Calculated properties

TASK gives a (010)-oriented surface of GaNbO4 (Pnc2, no. 30) (9.3 Å film) an electron affinity of 4.80 eV.

GGA-PBEsol gives the (110) surface of AgHS (Ama2) (6.5 Å film) an electron affinity of 3.34 eV.

HSE12s predicts that a (010)-oriented surface of YAsSe (Pnma, no. 62) (7.7 Å film) has an electron affinity of 4.68 eV.

LDA gives a free-standing 2D crystal of As2SSe2 (R-3m, no. 166) (3 layers) an electron affinity of 4.86 eV.

HSE06 predicts that a slab model of the (010) surface of Mg2BN2Br (about 10 Å thick, with P for the outermost B) has an electron affinity of 2.64 eV.

r²SCAN gives a (100)-oriented surface of BaI4 (P-1, no. 2) (5.7 Å film) an electron affinity of 4.59 eV.

GGA-PBEsol gives the (11-20) surface of NaLiBe2As2 (P-3m1) (5.7 Å film) an electron affinity of 3.44 eV.

HSE12s predicts that a (11-20)-oriented surface of Cs2PdTeO6 (P-3m1, no. 164) (6.4 Å film) has an electron affinity of 2.98 eV.

GAM predicts that a (010)-oriented surface of Rb2CdZn2S4 (C2/m, no. 12) (7.7 Å film) has an electron affinity of 3.09 eV.

HSE06 predicts that a (100)-oriented surface of Fe5O8 (C2/m, no. 12) (14.3 Å film) (remark: doubtful: the run may have ended in a false, metastable or unconverged electronic or spin state) has an electron affinity of 3.40 eV.

GGA-PBEsol predicts that the (100) surface of Y4ScSb5 (I4/m) (4.8 Å film) has an electron affinity of 4.10 eV.

HSE06 predicts that a (100)-oriented surface of Zn2SnGeAs4 (I-4, no. 82) (8.6 Å film) has an electron affinity of 4.65 eV.

OFR2 gives the (110) surface of Ga2GeS (I-42d) (11.9 Å film) an electron affinity of 3.90 eV.

HSE06 gives the (010) surface of LiMgCl2Br (P21/m) (9.4 Å film) an electron affinity of 1.98 eV.

HSE06 gives the (100) surface of Ba2NiB2O6 (C2/m) (12.3 Å film) an electron affinity of 0.91 eV.

MS-B86bl predicts that a free-standing 2D crystal of ZrSnTe4 (Cmc2_1, no. 36) (1 layer) has an electron affinity of 3.87 eV.

HSE12 predicts that a (100)-oriented surface of Cu2InAlSe4 (I-42m, no. 121) (8.5 Å film) has an electron affinity of 3.99 eV.

LDA gives a free-standing 2D crystal of Sn2TeSe6 (C2/m, no. 12) (2 layers) an electron affinity of 5.36 eV.

GGA-PBEsol predicts that a (100)-oriented surface of ordered GeS0.5Te0.5 (P2_1/m, no. 11) (5.8 Å film) (remark: doubtful: the cell's symmetry or starting geometry may have kept it from a lower structure) has an electron affinity of 3.43 eV.

r²SCAN predicts that a (11-20)-oriented surface of MgPbSSe (P-6m2, no. 187) (10.0 Å film) has an electron affinity of 3.93 eV.

LDA gives a (010)-oriented surface of ordered In0.5Ga0.5As (Pmc2_1, no. 26) (14.4 Å film) an electron affinity of 4.57 eV.

HSE06 predicts that the (110) surface of SbPS4 (C2221) (10.9 Å film) (remark: doubtful: the cells may differ in a second way, such as a distortion that only some of them made, so their differences needn't come from the stated change) has an electron affinity of 3.79 eV.

optPBE-vdW predicts that a free-standing 2D crystal of CuI has an electron affinity of 2.94 eV.

GGA-PBEsol gives the (11-20) surface of LiUO3 (R3c) (10.8 Å film) an electron affinity of 3.40 eV.

rMS-RPBEl predicts that a (11-20)-oriented surface of RbCrF6 (R-3, no. 148) (11.3 Å film) has an electron affinity of 7.60 eV.

BLYP predicts that a (110)-oriented surface of zircon-type ScVO4 (I4_1/amd, no. 141) (12.0 Å film) has an electron affinity of 4.76 eV.

PBE0@PBE predicts that a (11-20)-oriented surface of Cd2HgS3 (P3m1, no. 156) (6.2 Å film) has an electron affinity of 3.78 eV.

PBEsol+D3(BJ) predicts that a (11-20)-oriented surface of GaSiO3 (P-31m, no. 162) (9.4 Å film) has an electron affinity of 4.04 eV.

GGA-PBEsol predicts that a (100)-oriented surface of Mg2Cd3Se2Te3 (I-4m2, no. 119) (4.5 Å film) has an electron affinity of 3.81 eV.

vdW-DF2 predicts that a (100)-oriented surface of Sr2ScO3Cl (P4/nmm, no. 129) (6.1 Å film) has an electron affinity of 1.72 eV.

LDA predicts that substitutional F on the Cl site in a sheet of CdClI (1 in 12) (remark: doubtful) has an electron affinity of 3.40 eV.

WC gives a (001)-oriented surface of BiAlO3 (Pcca, no. 54) (9.8 Å film) an electron affinity of 3.41 eV.